[r2SCAN+rVV10] cubic BaO(100)/cubic Ge(100), fit 3: work of separation = 0.727 J m⁻², smallest cross-interface atomic separation = 1.82 Å, interfacial dipole shift = -2.09 eV
[HSE06 + SOC] AlxGa1−xSb (x = 0.8125)/InxAl1−xSb (x = 0.0625), coherently strained to (001)-oriented In0.0625Al0.9375Sb: CBO (In0.0625Al0.9375Sb − Al0.8125Ga0.1875Sb) = 0.0542 eV, VBO (Al0.8125Ga0.1875Sb − In0.0625Al0.9375Sb) = 0.0741 eV, theoretical band gap E_g of Al0.8125Ga0.1875Sb = 1.39 eV, theoretical band gap E_g of In0.0625Al0.9375Sb = 1.52 eV
[r2SCAN+rVV10 with HSE06 band edges] tetragonal Pt2Si(101) on top of orthorhombic Bi2O2S(021) (remark: this method failed a lab check: a barrier's change between two metals on one substrate): electron Schottky barrier = -0.0261 eV, hole Schottky barrier = 1.36 eV
[r2SCAN+rVV10] bct In(001)/tetragonal Nb4N5(100), fit 3: work of separation = 1.33 J m⁻², smallest cross-interface atomic separation = 2.39 Å, work function difference (In minus Nb4N5) = 0.898 eV
[r2SCAN+rVV10] tribarium diphosphide (Ba3P2) in Pnma, No. 62, spin polarisation off: theoretical VBM–CBM gap = 0.78 eV
[r2SCAN+rVV10] tetragonal PtS(101)/cubic Si(111): work of separation = 2.39 J m⁻², smallest cross-interface atomic separation = 2.19 Å, interfacial dipole shift = 0.577 eV
[r2SCAN+rVV10] Fm-3m Pt(111) on R-3 MgPSe3(0001): smallest cross-interface atomic separation = 2.32 Å, interfacial dipole shift = 0.581 eV
[r2SCAN+rVV10] trigonal SnSe2(0001)/zircon-type ZrSiO4(100): work of separation = 0.301 J m⁻², smallest cross-interface atomic separation = 3.08 Å, interfacial dipole shift = 0.0274 eV
[r2SCAN+rVV10] orthorhombic BaZnOS(110)/SiC(110) (F-43m): work of separation = 3.10 J m⁻², smallest cross-interface atomic separation = 1.65 Å, interfacial dipole shift = -1.46 eV
[r2SCAN+rVV10] cubic SrS(100)/cubic BaSnO3(110), fit 4: work of separation = 0.787 J m⁻², smallest cross-interface atomic separation = 2.37 Å, interfacial dipole shift = -0.327 eV
[r2SCAN] FeTc/a-Al2O3 interface (remark: a learned potential made the glass): vacuum work function of the separated metal slab = 4.29 eV, unrelaxed work of separation = 1.99 J m⁻²
[r2SCAN+rVV10] orthorhombic SrZrO3(010)/spinel ZnRh2O4(100): work of separation = 1.96 J m⁻², smallest cross-interface atomic separation = 1.95 Å, interfacial dipole shift = -0.209 eV
[r2SCAN+rVV10] P63/mmc Nb2GaC(0001) on R-3m Ca2Pt3O8(0001): smallest cross-interface atomic separation = 1.97 Å
[r2SCAN+rVV10 with HSE06 band edges] rhombohedral CdCN2(01-12) on scheelite-type CaWO4(001): VBO (CdCN2 − CaWO4) = 2.67 eV, CBO (CdCN2 − CaWO4) = 0.687 eV
[r2SCAN+rVV10 with HSE06 band edges] AlB2-type ThNi2(0001) on top of cubic CsPbF3(100) (remark: this method failed a lab check: a barrier's change between two metals on one substrate): electron Schottky barrier = 0.955 eV, hole Schottky barrier = 1.81 eV
[r2SCAN+rVV10] 2H delafossite AgAlO2(10-10)/B1 MgO(100): work of separation = 0.706 J m⁻², smallest cross-interface atomic separation = 2.22 Å, interfacial dipole shift = 0.00925 eV
[r2SCAN+rVV10] Fm-3m HoTe(100) on Pnnm NiSb2(101): work of separation = 1.07 J m⁻², smallest cross-interface atomic separation = 2.71 Å, work function difference (HoTe minus NiSb2) = -1.34 eV
[r2SCAN] Cu4Al intermetallic in P2_13, No. 198, (100)-oriented surface: surface formation energy = 1.81 J m⁻²
[r2SCAN+rVV10] cubic ScPd3(111)/rhombohedral ZnPtF6(01-12) (remark: this method failed a lab check: work of separation): work of separation = 2.44 J m⁻²
[r2SCAN+rVV10] bct In(001)/L12 Ni3Si(100), fit 4: work of separation = 3.49 J m⁻², smallest cross-interface atomic separation = 2.63 Å, work function difference (In minus Ni3Si) = -0.941 eV
[r2SCAN+rVV10] orthorhombic RuSb2(110)/cubic Si(110): work of separation = 1.59 J m⁻², smallest cross-interface atomic separation = 2.52 Å, interfacial dipole shift = -0.624 eV
[HSE06 + SOC] Hg0.125Zn0.5625Cd0.3125Se0.4375Te0.5625/Zn0.75Mg0.25S0.125Te0.875 on ZnTe(001): CBO (Zn0.75Mg0.25S0.125Te0.875 − Hg0.125Zn0.5625Cd0.3125Se0.4375Te0.5625) = 0.797 eV, VBO (Hg0.125Zn0.5625Cd0.3125Se0.4375Te0.5625 − Zn0.75Mg0.25S0.125Te0.875) = 0.0183 eV, theoretical band gap E_g of Hg0.125Zn0.5625Cd0.3125Se0.4375Te0.5625 = 1.25 eV, theoretical band gap E_g of Zn0.75Mg0.25S0.125Te0.875 = 2.06 eV
[r2SCAN+rVV10] orthorhombic Sc2Se3(001)/rhombohedral LaAlO3(10-14): work of separation = 1.42 J m⁻², smallest cross-interface atomic separation = 1.92 Å, interfacial dipole shift = 0.129 eV
[r2SCAN+rVV10 with HSE06 band edges] hexagonal SrP(10-10) on monoclinic BiVO4(11-1): VBO (SrP − BiVO4) = 2.20 eV, CBO (SrP − BiVO4) = 0.199 eV